{"compound": "Ga3BP4", "space_group": "No. 38", "method": "WC", "remark": "doubtful", "conduction-band effective mass [m_e]": 0.42}
{"compound": "Ga2STe2", "space_group": "No. 44", "system": "under biaxial strain of +0.75% in the (100) plane", "method": "DFT (PBEsol)", "conduction-band effective mass [m_e]": 0.30}
{"compound": "ilmenite-type zinc metasilicate", "space_group": "No. 148", "system": "under biaxial strain of +1% in the (10-10) plane", "method": "r2SCAN meta-GGA", "conduction-band effective mass [m_e]": 0.36}
{"compound": "ZnGeF6", "space_group": "P-31c", "method": "r2SCAN meta-GGA", "conduction-band effective mass [m_e]": 0.51}
{"compound": "strontium metatantalate", "space_group": "No. 12", "system": "under biaxial strain of +1.5% in the (100) plane", "method": "HSE06 hybrid DFT", "conduction-band effective mass [m_e]": 1.11}
{"compound": "K4Na2AsBi", "space_group": "No. 187", "method": "mTASK", "conduction-band effective mass [m_e]": 0.30}
{"compound": "HgMg2Te3", "space_group": "No. 44", "method": "DFT (PBEsol)", "conduction-band effective mass [m_e]": 0.12}
{"compound": "SrCaMgPAs", "space_group": "No. 36", "method": "PBEsol+D3(BJ)", "conduction-band effective mass [m_e]": 0.32}
{"compound": "La2InGaC2O2", "space_group": "P3m1", "method": "DFT (PBEsol)", "conduction-band effective mass [m_e]": 0.26}
{"compound": "MgSiSbAs", "space_group": "No. 24", "method": "TASK", "conduction-band effective mass [m_e]": 0.26}
{"compound": "C6H8N2O3", "space_group": "No. 15", "system": "pressurized to 3 GPa", "method": "HSE06+D3(BJ)", "conduction-band effective mass [m_e]": 3.16}
{"compound": "AlSiGe2C3N", "space_group": "Pm", "method": "DFT (PBEsol)", "conduction-band effective mass [m_e]": 0.36}
{"compound": "Al7PSb6", "space_group": "No. 119", "method": "mBEEF", "conduction-band effective mass [m_e]": 0.29}
{"compound": "C10H10Cl2CdN6O2", "space_group": "P-1", "method": "rVV10", "remark": "doubtful", "conduction-band effective mass [m_e]": 4.20}
{"compound": "Li3AcBi2", "space_group": "No. 164", "method": "r2SCAN meta-GGA", "conduction-band effective mass [m_e]": 0.29}
{"compound": "Cd3Zn5S4Se4", "space_group": "No. 156", "method": "DFT-LDA", "conduction-band effective mass [m_e]": 0.09}
{"compound": "C2H6Cl5TaTe", "space_group": "No. 36", "system": "pressurized to 3 GPa", "method": "HSE06+D3(BJ)", "remark": "doubtful", "conduction-band effective mass [m_e]": 1.89}
{"compound": "ZrP2O6H2", "space_group": "No. 164", "system": "under biaxial strain of +1.6% in the (0001) plane", "method": "DFT-LDA", "conduction-band effective mass [m_e]": 0.90}
{"compound": "LiMgFeO3", "space_group": "No. 44", "system": "uniaxial [001] strain of +1.5%", "method": "DFT (PBEsol)", "remark": "doubtful: it relaxed to a cell whose proportions differ from the given one's by over 8%", "conduction-band effective mass [m_e]": 2.85}
{"compound": "K3AgH4", "space_group": "No. 44", "method": "HSE06 hybrid DFT", "conduction-band effective mass [m_e]": 0.70}
{"compound": "Ca3Sc3Ge2TaO14", "space_group": "No. 150", "method": "TM", "conduction-band effective mass [m_e]": 0.50}
{"compound": "KRhS2", "space_group": "No. 160", "method": "DFT (PBEsol)", "conduction-band effective mass [m_e]": 0.42}
{"compound": "MgSc2SnO6", "space_group": "No. 146", "method": "HSE06 hybrid DFT", "conduction-band effective mass [m_e]": 0.52}
{"compound": "In2CF2", "space_group": "No. 166", "method": "TASK", "conduction-band effective mass [m_e]": 0.14}
{"compound": "silicon pyrophosphate", "space_group": "No. 176", "system": "under biaxial strain of +1% in the (0001) plane", "method": "WC", "conduction-band effective mass [m_e]": 0.67}
{"compound": "Na4MgSi2Se6", "space_group": "No. 5", "system": "uniaxial [100] strain of -2%", "method": "HSE06 hybrid DFT", "remark": "doubtful", "conduction-band effective mass [m_e]": 0.71}
{"compound": "sulfur dioxide", "space_group": "No. 41", "system": "pressurized to 1.5 GPa", "method": "EV93", "conduction-band effective mass [m_e]": 2.49}
{"compound": "potassium peroxide", "space_group": "No. 64", "method": "mBJ", "conduction-band effective mass [m_e]": 1.30}
{"compound": "GaGeS3", "space_group": "No. 162", "method": "r2SCAN+D3(BJ)", "conduction-band effective mass [m_e]": 0.20}
{"compound": "MgAg2ZrSe4", "space_group": "I-4", "system": "+2.4% biaxial strain in the (001) plane", "method": "rMS-RPBEl", "conduction-band effective mass [m_e]": 0.71}
{"compound": "TiSi3O8", "space_group": "P2/m", "system": "+1% biaxial strain in the (001) plane", "method": "optB86b-vdW", "remark": "doubtful", "conduction-band effective mass [m_e]": 1.14}
{"compound": "Sr4SiGeO8", "space_group": "No. 65", "method": "MS0", "conduction-band effective mass [m_e]": 0.44}